Sc6As3P2Te (C2/m) was studied in DFT (r2SCAN), where its volume equals 20.7 Å^3/atom.
Sc2ZrAgO (P4/mmm) was studied in DFT (r2SCAN), where its reflection dip wavelength λ_dip equals 580 nm and its reflectivity at the dip equals 49 %.
Cs2CuCl5 (I4mm) was studied in r2SCAN with spin–orbit coupling, where its VB spin splitting equals 0.00 meV and its conduction-band spin splitting Δ_c equals 0.00 meV.
Sr2RhTiO6 (Fm-3m) was studied in DFT (r2SCAN), where its modulus of elasticity in shear equals 103 GPa, its Young's modulus E equals 261 GPa, its ν equals 0.27, its D_calc equals 5.86 g cm⁻³, its inverse volume compressibility equals 189 GPa and its universal anisotropic index equals 0.05.
Within hybrid DFT (HSE06), C12H10CuN4O4 (P2_1/c) is found to have a calculated VBM–CBM gap of 3.51 eV.
V4AuC2Sb (P-6m2) was studied in DFT (r2SCAN), where its log-log slope of magnetic moment versus volume equals 14.2 and its inverse volume compressibility equals 164 GPa.
Within r2SCAN with spin–orbit coupling, BaUHfS6 (P-31c) is found to have a VB spin splitting of 0.00 meV, a valence-band spin-splitting constant of 0.00 eV Å, a conduction-band spin splitting Δ_c of 0.00 meV and a conduction band spin splitting parameter α_c of 0.00 eV Å.
Within r2SCAN+rVV10 shifted to the HSE06 gap, Na3Tm3TeSe8 (R-3m) is found to have a static refractive index n(0) of 2.75, an electronic contribution to the dielectric constant of 7.57, an index of refraction at 589 nm of 3.35, a zero-frequency electronic birefringence Δn(0) of 0.308, an optical anisotropy Δn (589 nm) of 0.753 and a direct absorption onset at α = 1 μm⁻¹ of 2.20 eV.